DFT results

Crystal & Symmetry & System & Theory & Remark & Result \\
\hline
ZrBr4 adsorbed on Si-terminated ZrSi2(021) (axes c < a < b) & - & - & detailed balance with unit sticking on rev-vdW-DF2 & this method missed its lab check on binding energies & log10 of the desorption rate constant in s⁻¹ (200 °C) -0.2; log10 of the desorption rate constant in s⁻¹ (300 °C) 2.9; log10 of the desorption rate constant in s⁻¹ (400 °C) 5.0 \\
single H-for-Mo substitution 5.0 Å under the terminating Si plane of tetragonal MoSi2(112) & - & H sits at the side of the vacancy, whose formation is included & BEEF-vdW on rescaled rev-vdW-DF2 geometries & the same calculation in rev-vdW-DF2 missed its lab check on pure metals & substitution energy (H taken from gaseous ½ H2, Mo returned to solid Mo) 4.24 eV \\
a single W adatom on graphene & - & - & r²SCAN+rVV10 & functionals disagree on its spin & distance to the nearest C atom (at its lowest site) 2.41 Å; height above the clean surface's outermost atom (at its lowest site) 2.38 Å; Bader charge (at its lowest site) 0.36 e; magnitude of its Hirshfeld spin moment (at its lowest site) 5.06 μB \\
NH3 on unpassivated, bare Au(111) & - & molecular adsorption, coverage 0.86 nm⁻² & r²SCAN+rVV10 & the real surface's reconstruction is left out & shortest bond from adsorbate N to surface Au 2.33 Å; largest change in N-H bond length on adsorption 0.000 Å \\
beta-gallium oxide & - & carbon replacing oxygen (CO), O sublattice position coordinated by 3 Ga atoms, mean separation 1.87 Å, total spin magnetization 0 μB (charge state +2), 1 μB (charge state +1), metastable state of the +2 defect & HISS & one charge is never the lowest (negative U) & mass-weighted displacement ΔQ between the charge states (+2/+1) 3.30 amu^½ Å; largest displacement of an atom between the charge states (+2/+1) 0.24 Å \\
SiH3 adsorbed on Si(100)-(2×1), with one H on each dimer atom & - & coverage 0.85 per nm², intact & rev-vdW-DF2//r²SCAN+rVV10 & not checked against measurements; a bond of the surface opens & adsorption energy (negative if bound) -0.76 eV \\
free-standing Hf0.5Zr0.5O2 slab (parent phase: non-polar orthorhombic Pbcn, orientation: (101), cation layers: 8) & - & pristine surface, alternating planes of hafnium and zirconium, indexed using lattice parameters 4.9, 5.7 and 5.2 Å & HSE06 on r²SCAN+rVV10 geometries & not checked against measurements; it may have no barrier to the lower form; only metastable; the k-mesh can miss a band edge & ionisation energy (face with the higher vacuum level) 7.51 eV; ionisation energy (face with the lower vacuum level) 6.52 eV; electron affinity (face with the higher vacuum level) 2.91 eV; electron affinity (face with the lower vacuum level) 1.92 eV; calculated band gap (counting any surface states) 4.59 eV \\
Mo (molybdenum) & Im-3m & under uniaxial compression along [100], all other stress components relaxed & DFT (r2SCAN) & not checked against measurements & ideal compressive strength (first peak of the true stress) 41.4 GPa; engineering compressive strain at the peak stress 10.5 %; ratio of the ideal strength to the Young's modulus 0.102 \\
dissociation of adsorbed SiI2N(CH3)2 into adsorbed SiIN(CH3)2 and adsorbed I on the Si-terminated (021) surface of C49-TiSi2 (indexed with a < c < b) & - & - & harmonic transition-state theory on optB88-vdW//rev-vdW-DF2 & the same calculation in rev-vdW-DF2 missed its lab check on barriers & log10 of the forward rate constant in s⁻¹ (200 °C) 10.7; log10 of the forward rate constant in s⁻¹ (300 °C) 11.0; log10 of the forward rate constant in s⁻¹ (400 °C) 11.3; log10 of the backward rate constant in s⁻¹ (300 °C, per site at unit coverages) 4.9 \\
Ru (ruthenium) & P63/mmc & substitutional selenium dopant (SeRu) & LAK + defect scattering theory & - & residual resistivity in the dilute limit (averaged over directions) 9.70 μΩ cm per at.% \\
In-Ga-Zn oxide (amorphous, 1:3:6 metal atomic ratio) & - & O atom (neighbours Zn at 1.92 Å (which has 4 O), Zn at 1.98 Å (4 O), In at 2.03 Å (5 O)), defect-free, quenched sample 4, rearranged to a lower-energy structure, broadened by 1 eV, energy axis aligned to the experimental ZnO peak & r²SCAN with half a core hole & such values missed their lab check; a learned potential made the glass & peak energy of the O K-edge absorption (5th of 5 peaks) 545.5 eV \\
gas-phase reaction BMe2(NC4H8) → BMe2 + NC4H8 & - & NC4H8: pyrrolidino & PBE0-D3(BJ) & - & B-N distance to the leaving ligand in the reactant 1.399 Å; total Wiberg-Mayer bond order to the leaving ligand 1.34; relaxed force constant of the bond that breaks 630 N/m; Bader charge on the leaving ligand in the reactant -0.71 e; electronic dissociation energy to unrelaxed fragments 534 kJ/mol \\
Co(C2H3N3)(H2O)5²⁺ (aq) & - & octahedral, quartet, ligand bound by 1 ring N, protonated at ring N; ligand, in any protonation state: 1,2,3-triazole & B3LYP-D4/C-PCM with no outer waters & - & O-H bond length of the most positive H 0.971 Å; zero-point energy 485.2 kJ/mol; coordination number of Co 6 \\
O_i in a-In-Ga-Zn-O (In:Ga:Zn = 3:2:1) & - & local structure when q = 0: peroxide unit, O–Ga/O–In = 1.86/2.18 Å for one O and 2.16/2.17 Å for the other, E_C − E_F = 0, energy referred to ½O2 & hybrid DFT (HSE06) & a learned potential made the glass; not checked against measurements, and a related check on crystals missed; a single hole may be bound too weakly; one site in one model; includes a lasting rearrangement of the glass & formation energy (charge -1) 0.41 eV \\
a-Si3N4 slab terminated by NH2 (4.3 nm⁻²) and NH (4.3 nm⁻²) & - & reaction N-H* + Hf(NMe2)4 → N-Hf(NMe2)3* + HNMe2 (Hf(NMe2)4 = tetrakis(dimethylamido)hafnium), 1.16 nm² supercell, gas pressure 10 Pa & transition-state theory on ωB97M-V//r²SCAN+rVV10 & r2SCAN+rVV10 missed its lab check on sticking probabilities; crowded by its periodic images; its edge-sharing tetrahedra may be unusually reactive; one patch of a glass that a learned potential made; the slab has a lower form & log10 of the reaction probability per collision (250 °C) -1.5 \\
interstitial Cu atom in hydrogenated amorphous silicon containing 10 at.% hydrogen & - & q = -1, average of the lowest-energy sites of the cells & DFT (r2SCAN) & this method missed its lab check; a learned potential made the glass & distance from Cu to its nearest atom 2.29 Å \\